First-principles data

| Compound | Space group | Functional | Remark | ΔH$_{f}$ [eV/atom] |
|---|---|---|---|---|
| Sc3IrRhSn | I4/mmm | r2SCAN meta-GGA | - | -0.95 |
| Ta6Zr6PdPt3 | R3 | MACE-MPA-0 (machine-learned potential) | - | -0.36 |
| ZrNbSe2Te2 | P3m1 | DFT-LDA | doubtful: it includes the strain energy of another functional's geometry | -0.83 |
| Mg2Fe3Ga | R-3m | TPSS | doubtful: it includes the strain energy of another functional's geometry | 0.00 |
| Ba1 Ge2 Pt1 | R$\bar{3}$m, no. 166 | vdW-DF3-opt1 | - | -0.73 |
| Nb1 Ni4 | I4/m, no. 87 | r2SCAN+rVV10 | - | -0.17 |
| Ge1 Pd3 | P6$_{3}$/mmc, no. 194 | PET-OMat-S (machine-learned potential) | - | -0.34 |
| LiTiIrSi | F-43m | SCAN+rVV10 | - | -1.00 |